CoMgIn3 (space group Pm-3m) by GGA-PBEsol → density of states within about 0.4 eV of the Fermi level 0.508 states/eV per atom, highest zone-centre vibration of the computed cell 296.4 cm⁻¹, shear modulus (Hill average) 14.19 GPa, Young's modulus (Hill average) 39.27 GPa, elastic constant C11 143.5 GPa, elastic constant C12 12.80 GPa
CsScGeBr6 (space group P312) by SG4 (remark: doubtful) → hole mass (harmonic mean over directions) 6.042 m_e
BaSrZnSeO6 (space group F-43m) by GGA-PBEsol (remark: doubtful: the cell and its end members may not have kept one structure) → energy of mixing from Ba2ZnSeO6 and Sr2ZnSeO6 in the Fm-3m structure 9.473 meV/atom
MgLa2Zn3In4 (space group C222) by HISS → density of states within about 0.4 eV of the Fermi level 0.270 states/eV per atom
Te2O3F2 (space group P-1), phosphorus incorporated on the oxygen sublattice (site 3 of 3), 1 in 12 by HISS → computed widest gap near the Fermi level 2.437 eV, computed gap between filled and empty levels 2.437 eV, net spin moment of the cell 1 μB, largest spin moment on one atom 0.582 μB
Pt2CuAl (space group I4/mmm) by r2SCAN+SOC → density of states within about 0.4 eV of the Fermi level 0.249 states/eV per atom
Hf4RhPd (space group Cmmm) by PET-MAD-S 1.6 (machine-learned potential) → formation energy -0.58 eV per atom
Ta2AlC MAX phase (space group P63/mmc) by HISS → density of states within about 0.4 eV of the Fermi level 0.248 states/eV per atom
TiRu2Pt2Al3 (space group P4mm), (110) slab, 6.5 Å film by r²SCAN → work function 4.68 eV
VW2GeSi5 (space group I4mm), (110) slab, 4.5 Å film by r²SCAN → work function 4.47 eV
La6Al7 (space group R-3m), (10-11) slab, 9.9 Å film by r²SCAN → density of states within about 0.2 eV of the Fermi level 0.872 states/eV per atom
Pt2NiAgCu8 (space group P2/m), neutral copper-on-platinum antisite defect, 24-atom cell by BEEF-vdW → density of states within about 0.4 eV of the Fermi level 0.458 states/eV per atom